Calculated properties

Task: estimate the PBEsol result for a trigonal Al2CaSi2(11-20) slab [P-3m1, #164] (6.2 Å thick).
Answer: mean distance to the nearest neighbour 2.580 Å, distance between the film's outermost nuclei 4.517 Å and shortest distance between two atoms 2.461 Å

Task: estimate the LDA result for a 2D sheet of rhombohedral BiSbTe3 [R3m, #160] (number of layers: 2).
Answer: ionization potential 5.07 eV

Task: estimate the PBEsol result for a tetragonal Fe3MnNiPt(110) slab [P4mm, #99] (5.4 Å thick).
Answer: work function 4.78 eV

Q: What does rVV10 give for indium on the tin site in tetragonal OSn (1-in-16 replacement)?
A: The density of states within about 0.4 eV of the Fermi level is 0.099 states/eV per atom.